First-principles data

DFT-LDA gives a two-dimensional crystal of ordered PbS0.5Se0.5 (remark: doubtful) an ionization potential of 4.69 eV.

HSE12s+SOC gives a (11-20)-oriented TlLaSeTe surface in #160 (8.9 Å thick film) an ionization potential of 4.78 eV.

HSE12 predicts that a (110)-oriented Ba4SbBr5 surface in #12 (9.5 Å thick film) has an ionization potential of 4.34 eV.

HISS gives a (110)-oriented ZrNH surface in #216 (8.8 Å thick film) an ionization potential of 5.23 eV.

hybrid DFT (HSE06) gives a (010)-oriented Au2RbPSe4 surface in #23 (16.0 Å thick film) an ionization potential of 5.77 eV.

MS1 gives a (11-20)-oriented ordered Cd0.2Zn0.8S0.4Te0.6 surface in #160 (8.3 Å thick film) an ionization potential of 5.57 eV.

PBEsol+D3(BJ) predicts that a (001)-oriented barium tellurate surface in #14 (13.5 Å thick film) has an ionization potential of 5.17 eV.

DFT (PBEsol) predicts that a (001)-oriented scheelite lutetium niobate surface (10.7 Å thick film) has an ionization potential of 7.36 eV.

DFT-LDA predicts that a (100)-oriented Al2InAs2Sb surface in #119 (8.5 Å thick film) has an ionization potential of 5.02 eV.

r2SCAN+D3(BJ)-ATM gives a (100)-oriented Hg2CdSe2Te surface in #36 (13.2 Å thick film) an ionization potential of 5.55 eV.

WC gives a (010)-oriented wolframite-type magnesium molybdate surface (5.7 Å thick film) an ionization potential of 6.81 eV.

PBEsol+D3 predicts that a (001)-oriented monoclinic sodium antimony disulfide surface (5.7 Å thick film) has an ionization potential of 5.01 eV.

hybrid DFT (HSE06) predicts that a (010)-oriented CdAg2SiS3Te surface in #8 (3.9 Å thick film) has an ionization potential of 5.97 eV.

hybrid DFT (HSE06) gives a two-dimensional crystal of CrCu2S4 in #121 (1 layer thick) an ionization potential of 5.97 eV.

HISS+SOC predicts that the (010) surface of CsGaCl3 in P-1 (6.6 Å film) has an ionization potential of 6.89 eV.

HISS gives the (11-20) surface of SrHOI in P63mc (4.2 Å film) an ionization potential of 7.18 eV.

rVV10 predicts that a sheet of TlHCl2 in P21/m (3 layers) has an ionization potential of 6.90 eV.

DFT-LDA predicts that a two-dimensional crystal of Tl2SrO2 in #166 (3 layers thick) has an ionization potential of 5.24 eV.

hybrid DFT (HSE06) predicts that the (010) surface of CsHgBrI2 in P21/m (10.1 Å film) has an ionization potential of 6.65 eV.

DFT (PBEsol) predicts that a (100)-oriented ordered In0.6Ga0.4P surface in #119 (4.0 Å thick film) has an ionization potential of 5.30 eV.

DFT (r2SCAN) predicts that the (010) surface of AgIn2Te3I in Cm (8.9 Å film) has an ionization potential of 5.28 eV.

LAK predicts that the (100) surface of Bi2Te2Se in P21/m (12.3 Å film) has an ionization potential of 5.10 eV.

DFT (r2SCAN) gives a (010)-oriented AuK5Cl4 surface in #12 (6.7 Å thick film) an ionization potential of 4.85 eV.

r2SCAN+D3(BJ) predicts that a (11-20)-oriented GaZnAsS surface in #160 (13.7 Å thick film) has an ionization potential of 5.53 eV.

HSE12 gives a neutral Sc-site vacancy (V_Sc) in a sheet of InScS3 (20 atoms/cell) (remark: doubtful: the cell, or its vacuum, may be too small for this result) an ionization potential of 7.19 eV.

hybrid DFT (HSE06) gives a (100)-oriented hafnium germanate surface in #125 (7.6 Å thick film) an ionization potential of 8.62 eV.

hybrid DFT (HSE06) predicts that a (010)-oriented ordered PbS0.2Se0.4Te0.4 surface in #12 (6.6 Å thick film) has an ionization potential of 4.49 eV.

hybrid DFT (HSE06) predicts that a (010)-oriented CdSiPAs surface in #9 (12.2 Å thick film) has an ionization potential of 5.70 eV.

hybrid DFT (HSE06) predicts that a (010)-oriented zirconium dioxide surface in #12 (10.4 Å thick film) has an ionization potential of 6.67 eV.

DFT (r2SCAN) gives a (100)-oriented BaRbBr3 surface in #59 (9.8 Å thick film) an ionization potential of 6.24 eV.

r2SCAN+rVV10 predicts that the (100) surface of LiNbWO6 in P-421m (7.0 Å film) has an ionization potential of 8.06 eV.

DFT (r2SCAN) predicts that a (100)-oriented YHOSe surface in #11 (10.3 Å thick film) has an ionization potential of 5.50 eV.